Calculated properties

When tetragonal Cd4Zn2Al (I4/mmm) (lattice fixed to that of Au4Zn2Al) is calculated with HISS+SOC, the calculated E_gap is 0.00 eV.